Simulation summary

compound  case  theory  remark  result
Si(111), with one H on each top Si atom  surface Si atom (bonded to 2 Si, and to 2 O and Ru of the adsorbate; 0.1 Å above the adsorbate-free surface's top heavy atom; one of 2 alike) beside reacted RuO4 (split into Ru (on Si), 2 × OH (with H from the slab, on Si) and 2 × O (on Si)), coverage 0.87 per nm²  PBEsol ΔSCF on r2SCAN+rVV10 geometries  its lab check passed, but had no case like this; other products may be lower  silicon 2p3/2 ionisation energy referred to the adsorbate-free surface's vacuum level after calibration against a single measured line 105.23 eV; XPS chemical shift of Si 2p3/2 from the substrate component 1.10 eV
Si₀.₅Ge₀.₅(100) slab with one Si-bound OH and one Ge-bound H per dimer, alternating between the two sides of the row  surface Si atom (bonded to 3 Ge, and to O of the adsorbate; 2.8 Å below the adsorbate-free surface's top heavy atom) beside reacted H2O2 (split into O (on Si), OH (on Si) and H2O (with OH from the slab, with no bond to the surface)), adsorbed at a surface density of 0.82 × 10¹⁴ per cm²  PBEsol ΔSCF on r2SCAN+rVV10 geometries  one random arrangement of the alloy; other products may be lower  silicon 2p3/2 ionisation energy referred to the adsorbate-free surface's vacuum level after calibration against a single measured line 104.59 eV; XPS chemical shift of Si 2p3/2 from the substrate component 0.83 eV
low-cristobalite SiO₂ (101) facet terminated by single silanols at 4.9/nm²  Si atom (in C2H8NSi; bonded to 2 H and N, and to O of the surface) of the adsorbed product of the step O-SiH(NMe2)2* → O-SiH2(NMe2)* + MeN=CH2 (earlier: SiH(NMe2)3 binds at O-H and loses NMe2 as HNMe2), adsorbed at a surface density of 0.61 × 10¹⁴ per cm²  HSE06 ΔSCF on r2SCAN+rVV10 geometries  its lab check passed, but had no case like this; the product may have lower forms  silicon 2p3/2 ionisation energy referred to the adsorbate-free surface's vacuum level after calibration against a single measured line 107.59 eV; XPS chemical shift of Si 2p3/2 from the substrate component -1.10 eV
bare NiSi(010), in the setting Pnma, whose b is the shortest axis  Si atom (bonded to 4 Cl, and to Si of the surface) of intact adsorbed SiCl4, coverage 0.89 per nm²  RPBE ΔSCF on r2SCAN+rVV10 geometries  its lab check passed, but had no case like this; the thin slab distorts; the surface is metastable, as it has a lower form; at best metastable, as a reacted form is lower  binding energy of the Si 2p3/2 photoemission line (zero at the Fermi level, calibrated using one measured line) 101.83 eV; XPS chemical shift of Si 2p3/2 from the substrate component 2.16 eV
clean C54-TiSi₂(001)  Si atom (in SiH2; bonded to 2 H, and to 2 Si and Ti of the surface) of reacted SiH2Cl2 (split into SiH2 (on Si and Ti) and 2 × Cl (on Ti)), adsorbed at a surface density of 0.64 × 10¹⁴ per cm²  PBEsol ΔSCF on r2SCAN+rVV10 geometries  its lab check passed, but had no case like this; the thin slab distorts; the surface is metastable, as it has a lower form; other products may be lower  binding energy of the Si 2p3/2 photoemission line (zero at the Fermi level, calibrated using one measured line) 99.51 eV; XPS chemical shift of Si 2p3/2 from the substrate component 0.35 eV
CoSi₂(111) (bare, Si-Co-Si termination)  surface Si atom (bonded to H, 3 Co and 3 Si; level with the adsorbate-free surface's top heavy atom) beside reacted AlHMe2 (split into CH3Al (on Co and Si), H (on Co and Si) and CH3 (on Si)), adsorbed at a surface density of 0.91 × 10¹⁴ per cm²  r2SCAN ΔSCF on r2SCAN+rVV10 geometries  its lab check passed, but had no case like this; other products may be lower  binding energy of the Si 2p3/2 photoemission line (zero at the Fermi level, calibrated using one measured line) 98.96 eV; XPS chemical shift of Si 2p3/2 from the substrate component -0.43 eV; initial-state part of BE(Si 2p3/2) − BE(substrate Si 2p3/2) -0.22 eV; final-state component of the Si 2p3/2 CLS (referenced to the substrate line) -0.21 eV